Calculated properties

crystal & space group & system & functional & result \\
\hline
Ir7 Ta1 & Fm-3m & neutral missing Ir atom (VIr) (next to 10 Ir and 2 Ta), 32-atom supercell & DFT-LDA & mean density of states in a window of roughly ±0.4 eV centred on E_F 0.813 states/eV per atom \\
Au1 Mg3 Pd2 Sc3(10-10) surface & P-62m & 12.4 Å thick film & r2SCAN meta-GGA & mean density of states in a window of roughly ±0.2 eV centred on E_F 0.818 states/eV per atom \\
Mg1 Se2 Zn1 & P1 & Zn-site In (InZn) (site 2 of 3), sublattice concentration 1/6 & LAK & calculated largest eigenvalue gap in the neighborhood of the Fermi level 2.039 eV; calculated energy separation between the highest filled and lowest empty states 0.000 eV \\
Mo2Ir3Si4 & Imm2 & - & r2SCAN meta-GGA & mean density of states in a window of roughly ±0.4 eV centred on E_F 0.478 states/eV per atom \\
Ta2 W1(0001) surface & P-3m1 & 8.5 Å thick film & optB88-vdW & WF 4.1 eV \\
Al1 Ba1 O8 P2 & P-3m1 & - & r2SCAN meta-GGA & volume per atom 14 Å³/atom \\
B1 Pt2 & P6₃/mmc & Pt-site Li (LiPt), Li doping level: 25% & HSE06 hybrid DFT & mean density of states in a window of roughly ±0.4 eV centred on E_F 0.336 states/eV per atom \\
MgLa2Zn3Al4 & P-4m2 & neutral Mg-on-Al antisite (site 2 of 3), 30-atom cell & r2SCAN+SOC & mean density of states in a window of roughly ±0.4 eV centred on E_F 0.327 states/eV per atom \\
beta-NbPt₃ & - & Nb-site Cd (CdNb) (site 2 of 2), sublattice concentration 1/8 & DFT (PBEsol) & mean density of states in a window of roughly ±0.4 eV centred on E_F 0.589 states/eV per atom \\
S1 Sc4 Se5 & C2/m & neutral S on the Se site (SSe) (site 1 of 3), 30-atom supercell & DFT (PBEsol) & mean density of states in a window of roughly ±0.4 eV centred on E_F 0.185 states/eV per atom \\
Ba5 Mg1 Sr4(110) surface & P4/mmm & 9.2 Å thick film & HISS & WF 2.5 eV \\
Cr4 Mo1 Sc1 & F-43m & Cr-site Co (CoCr), Co doping level: 25% & r2SCAN meta-GGA & mean density of states in a window of roughly ±0.4 eV centred on E_F 1.148 states/eV per atom \\